{"formula": "YAuSTe", "sg": "R-3m", "xc": "r2SCAN+D3(BJ)", "electron effective mass [m_e]": 0.51}
{"formula": "Cu2CdSiSe2Te2", "sg": "C2", "xc": "HLE17", "electron effective mass [m_e]": 0.14}
{"formula": "CaPbGa2O5", "sg": "Cm", "xc": "WC", "electron effective mass [m_e]": 0.34}
{"formula": "Cu2GaBS4", "sg": "I-4", "xc": "DFT-LDA", "remark": "doubtful", "electron effective mass [m_e]": 0.38}
{"formula": "Cd3Al2Te6", "sg": "R3", "xc": "mTASK", "electron effective mass [m_e]": 0.23}
{"formula": "Ca2SrTi2O7", "sg": "I4/mmm", "xc": "r2SCAN+D3(BJ)", "electron effective mass [m_e]": 0.62}
{"formula": "NaHSe", "sg": "I4mm", "xc": "GLLB-SC", "electron effective mass [m_e]": 0.38}
{"formula": "CdGaAlSeS2Te", "sg": "P1", "xc": "HISS", "electron effective mass [m_e]": 0.23}
{"formula": "Pb2TiSe2S2", "sg": "Fmm2", "xc": "GGA-PBEsol", "electron effective mass [m_e]": 0.26}
{"formula": "MgTa2O6", "sg": "C2/m", "xc": "HSE06 hybrid DFT", "remark": "doubtful", "electron effective mass [m_e]": 1.47}
{"formula": "K2OsO2Br2Cl2", "sg": "Fmmm", "xc": "r2SCAN+D3(BJ)-ATM", "remark": "doubtful", "electron effective mass [m_e]": 5.66}
{"formula": "GaAl4P2As3", "sg": "I-4m2", "xc": "GGA-PBEsol", "remark": "doubtful", "electron effective mass [m_e]": 0.32}
{"formula": "ScAgSnS3", "sg": "Cmc21", "xc": "GGA-PBEsol", "electron effective mass [m_e]": 0.40}
{"formula": "W2CrSe4Te2", "sg": "P3m1", "xc": "LDA+U", "remark": "not the ground state; doubtful", "electron effective mass [m_e]": 0.72}
{"formula": "KInO2", "sg": "P63/mmc", "xc": "DFT-LDA", "electron effective mass [m_e]": 0.30}
{"formula": "SnGe2SeTe2", "sg": "P3m1", "xc": "HSE06 hybrid DFT", "electron effective mass [m_e]": 0.23}
{"formula": "CsLiH2", "sg": "R3m", "xc": "mBEEF", "electron effective mass [m_e]": 0.66}
{"formula": "ZnIn2SnSb4", "sg": "I-42m", "xc": "MGGAC", "remark": "doubtful", "electron effective mass [m_e]": 0.18}
{"formula": "RaGa2Br6", "sg": "R3", "xc": "rev-vdW-DF2", "electron effective mass [m_e]": 1.20}
{"formula": "ordered Hg0.25Zn0.5Cd0.25Te", "sg": "Pm", "xc": "GGA-PBEsol", "electron effective mass [m_e]": 0.04}
{"formula": "Cs4AuI2Cl", "sg": "P2/m", "xc": "r2SCAN meta-GGA", "remark": "doubtful", "electron effective mass [m_e]": 0.67}
{"formula": "BaSrCa2As2O", "sg": "I4mm", "xc": "r2SCAN meta-GGA", "electron effective mass [m_e]": 0.26}
{"formula": "Na2CuNbS4", "sg": "I-42m", "xc": "TASK", "remark": "doubtful", "electron effective mass [m_e]": 0.86}
{"formula": "K2ScSbTeS3", "sg": "Pm", "xc": "r2SCAN meta-GGA", "electron effective mass [m_e]": 0.45}